When the reaction O-H* + Hf(OtBu)4 → O-Hf(OtBu)3* + tBuOH (Hf(OtBu)4 = tetrakis(tert-butoxo)hafnium) at a full inhibitor layer of (dimethylamino)trimethylsilane (bound by SiMe3(NMe2) + H* → SiC3H9* + C2H7N; 2.5 per nm²) on a-HfO2 with an OH site density of 6.7 sites/nm² (1.19 nm² cell, gas at 10 Pa) is calculated with transition-state theory on rev-vdW-DF2//r2SCAN+rVV10 (remark: not checked against measurements; a surface atom is drawn up, over an unknown barrier; crowded by its periodic images; from a constrained structure, not a true saddle; one patch of a glass that a learned potential made; the top may be a constrained point on the way into the layer; with estimated vibrations), the Arrhenius activation energy of the reaction from the adsorbed state (250 °C) is 1.39 eV and the log10 of the rate constant of the reaction from the adsorbed state in s⁻¹ (250 °C) is -4.7.
We ran transition-state theory on rev-vdW-DF2//r2SCAN+rVV10 on the reaction [C6H4N3]* + HfCl4 → Cl* + [C6H4N3]HfCl3 at a full inhibitor layer of benzotriazole (bound by benzotriazole + NH2* → C6H4N3* + NH3; 3.4 per nm²), less one molecule per cell, on a-Si3N4 with an areal density of 4.3 per nm² for NH2 and 4.3 per nm² for NH (1.16 nm² cell, gas at 10 Pa) (remark: not checked against measurements; an unconfirmed saddle; its edge-sharing tetrahedra may be unusually reactive; one patch of a glass that a learned potential made; the slab has a lower form; with estimated vibrations) and found that its Arrhenius activation energy of the reaction from the adsorbed state (250 °C) is 0.76 eV, its log10 of the rate constant of the reaction from the adsorbed state in s⁻¹ (250 °C) is 5.8, its log10 of the reverse rate constant in s⁻¹ (250 °C) is 9.0 and its log10 of the reaction probability per collision (250 °C) is -2.6.
We ran transition-state theory on HSE06-D3(BJ)//r2SCAN+rVV10 on the reaction O-H* + MoCl5 → O-MoCl4* + HCl at a full inhibitor layer of dichlorodimethylsilane (bound by SiMe2Cl2 + H* → SiC2H6Cl* + HCl; 2.8 per nm²) on a-SiO2 with an OH site density of 4.1 sites/nm² (1.45 nm² cell, gas at 10 Pa) (remark: not checked against measurements; one patch of a glass that a learned potential made; the slab has a lower form; with estimated vibrations) and found that its Arrhenius activation energy of the reaction from the adsorbed state (400 °C) is 1.22 eV, its log10 of the rate constant of the reaction from the adsorbed state in s⁻¹ (400 °C) is 1.6, its log10 of the reverse rate constant in s⁻¹ (400 °C) is 7.2 and its log10 of the reaction probability per collision (400 °C) is -11.1.
When the reaction MoOCl4 → MoOCl3* + Cl* at a full inhibitor layer of pyridine (bound by pyridine → C5H4N* + ½ H2; 4.5 per nm²) on bare (100) face of TiN (1.78 nm² cell, gas at 10 Pa) is calculated with transition-state theory on r2SCAN+rVV10 (remark: not checked against measurements; each molecule is taken to wait as the bound ion; its electronic state is in doubt; the adsorbed precursor is ionized, so this holds only at about one per cell; with estimated vibrations), the Arrhenius activation energy of the reaction from the adsorbed state (400 °C) is 0.86 eV, the log10 of the prefactor of the reaction from the adsorbed state in s⁻¹ (400 °C) is 10.9, the log10 of the rate constant of the reaction from the adsorbed state in s⁻¹ (400 °C) is 4.4 and the log10 of the forward rate per site in s⁻¹, ignoring the reverse reaction (400 °C) is 3.9.
When the reaction HfCp(NMe2)3 → C11H22HfN3* + H* (by C-H scission; HfCp(NMe2)3 = (cyclopentadienyl)tris(dimethylamido)hafnium) at a full inhibitor layer of benzotriazole (bound by benzotriazole → C6H5N3*; 2.0 per nm²), less one molecule per cell, on bare W(110) (1.48 nm² cell, gas at 10 Pa) is calculated with transition-state theory on rev-vdW-DF2//r2SCAN+rVV10 (remark: not checked against measurements; with estimated vibrations), the Arrhenius activation energy of the reaction from the adsorbed state (250 °C) is 1.05 eV, the log10 of the rate constant of the reaction from the adsorbed state in s⁻¹ (250 °C) is 3.0, the log10 of the reverse rate constant in s⁻¹ (250 °C) is 2.3 and the log10 of the reaction probability per collision (250 °C) is -0.6.
When the reaction HfCl4 → HfCl3* + Cl* on H-terminated Ru(0001) with one H atom in every fcc hollow (1.01 nm² cell, gas at 10 Pa) is calculated with transition-state theory on rev-vdW-DF2//r2SCAN+rVV10 (remark: this method missed its lab check on sticking probabilities; another reaction may be faster), the Arrhenius activation energy of the reaction from the adsorbed state (250 °C) is 1.06 eV, the log10 of the rate constant of the reaction from the adsorbed state in s⁻¹ (250 °C) is 1.6, the log10 of the reverse rate constant in s⁻¹ (250 °C) is 6.2 and the log10 of the forward rate per site in s⁻¹, ignoring the reverse reaction (250 °C) is -7.6.
When the reaction [C2H3O2]* + Ru(EtCp)2 → EtCp* + [C2H3O2]Ru(EtCp)* (Ru(EtCp)2 = bis(ethylcyclopentadienyl)ruthenium) at a full inhibitor layer of acetic acid (bound by AcOH + OH* → C2H3O2* + H2O; 5.4 per nm²) on amorphous Al2O3 with 7.2 OH per nm² (1.11 nm² cell, gas at 10 Pa) is calculated with transition-state theory on rev-vdW-DF2//r2SCAN+rVV10 (remark: not checked against measurements; crowded by its periodic images; from a constrained structure, not a true saddle; one patch of a glass that a learned potential made; the reference layer relaxed to a lower form; the slab has a lower form; with estimated vibrations), the Arrhenius activation energy of the reaction from the adsorbed state (250 °C) is 5.17 eV and the log10 of the rate constant of the reaction from the adsorbed state in s⁻¹ (250 °C) is -37.9.